compound; symmetry; system; method; remark; highest-frequency Γ mode without LO–TO splitting [cm^-1]
zinc silicon nitride (ZnSiN2); No. 156; (0001) plane strained biaxially by +0.75%; PET-OMat-S (machine-learned potential); without LO-TO splitting; 973